Calculated properties

When InGaNSb (Cm) is calculated with rVV10, the volume is 22 Å³ per atom.
When dipotassium hexafluorotitanate (K₂TiF₆) (#164) (strained +3% in shear between [112̄0] and [11̄00]) is calculated with DFT (PBEsol), the energy relative to the unstrained cell is 0.762 meV/atom and the shear stress is 0.540 GPa.
We ran rigid-ion Morse (force field) on ordered Sn₀.₇₅Ge₀.₂₅O₂ (#12) (ε_biax = +3% in the (010) plane) and found that its volume is 12 Å³ per atom.
We ran DFT (PBEsol) on InGaAlSb3 (Cm) (remark: doubtful: the gap is so narrow that the bands may be inverted) and found that its hole mass (harmonic mean over directions) is 0.056 m_e.
We ran r2SCAN meta-GGA on Co₆NiPt (#187) (+1.6% axial strain in the [0001] direction) and found that its computed band gap is 0.0 eV.
We ran HSE06@PBE on ordered Hf₀.₇₅Zr₀.₂₅O₂ (#123) and found that its computed smallest direct gap is 5.371 eV.
We ran rigid-ion Morse (force field) on O₉Sr₃Ti₂Zr (#123) (ε_biax = +1.6% in the (001) plane) and found that its volume is 13 Å³ per atom.
When Fe₆NiPt (#123) (ε_biax = -2.25% in the (110) plane) is calculated with WC, the density of states within about 0.2 eV of the Fermi level is 0.947 states/eV per atom, the spin polarisation near the Fermi level is -58.89 % and the largest spin moment on one atom is 2.716 μB.
When NiAs-type PtSb (P63/mmc) is calculated with LDA (VWN), the density of states within about 0.2 eV of the Fermi level is 0.480 states/eV per atom and the mean Fermi velocity is 7.493 10⁵ m/s.
We ran r2SCAN+D3(BJ) on SnGeSSe3 (P3m1) (-0.8% biaxial strain in the (0001) plane) and found that its lattice constant a is 3.639 Å, its lattice constant c is 12.31 Å, its density is 5.415 g/cm³, its mean distance to the nearest neighbour is 2.583 Å, its shortest distance from Se to its first shell of neighbours is 2.567 Å and its longest distance from Se to its first shell of neighbours is 2.659 Å.
When CoTaTi (#156) (in the TaCoMo lattice) is calculated with AM05, the density of states within about 0.2 eV of the Fermi level is 1.586 states/eV per atom, the mean Fermi velocity is 2.070 10⁵ m/s, the spin polarisation near the Fermi level is 13.37 % and the largest spin moment on one atom is 0.233 μB.
When Al₄Rh (#166) is calculated with DFT-LDA, the density of states within about 0.2 eV of the Fermi level is 0.440 states/eV per atom.
We ran DFT (PBEsol) on rhombohedral tetraaluminium tricarbide (ε_biax = +4.5% in the (112̄0) plane) and found that its static dielectric constant is 22.
We ran revPBE on AlCd₃InO₆ (#160) (remark: doubtful: it includes the strain energy of another functional's geometry) and found that its formation energy is -1.2 eV per atom.
We ran GFN1-xTB (tight binding) on carbon (C) (#166) (ε_biax = -3% in the (0001) plane) and found that its energy relative to the unstrained cell is 78.89 meV/atom and its mean in-plane stress, positive in tension is -51.73 GPa.
We ran DFT (PBEsol) on SnSi2Ge3 (I-4m2) (-0.75% biaxial strain in the (001) plane) and found that its strain normal to the (001) plane is 0.605 %.
We ran RPBE on Mn₅Sn₂Ti (#38) (ε_biax = +3% in the (100) plane) (remark: doubtful) and found that its magnetic moment is 1.3 μB per atom.
When VZn3 (Pm-3m) (-4.5% biaxial strain in the (001) plane) is calculated with SevenNet-0 (machine-learned potential), the lowest optical phonon at the zone centre (negative if imaginary) is 120.2 cm⁻¹.
We ran HSE06@PBE on cubic indium monophosphide (#216) and found that its computed band gap is 1.3 eV. When it is measured, the band gap is 1.3 eV (300 K).
We ran PET-OMat-S (machine-learned potential) on BaHg₂P₂ (#164) and found that its shear modulus (Hill average) is 18.45 GPa, its Young's modulus (Hill average) is 48.86 GPa, its elastic constant C11 is 90.01 GPa, its elastic constant C12 is 29.00 GPa, its elastic constant C13 is 29.59 GPa and its elastic constant C33 is 64.64 GPa.
We ran rigid-ion Morse (force field) on BaSrZr2O6 (Imm2) (-3% biaxial strain in the (010) plane) and found that its volume is 14 Å³ per atom.
When InN₃Sc₂ (#12) (-0.75% axial strain in the [001] direction) is calculated with DFT (PBEsol), the computed smallest direct gap is 1.227 eV.
When Cl₄CuK₂ (#123) is calculated with PET-OMat-S+D3(BJ) (machine-learned potential) (remark: not the ground state; without LO-TO splitting), the highest zone-center phonon is 293 cm⁻¹.
We ran PBE+U on F₇Fe₂Na (#65) and found that its volume is 13 Å³ per atom.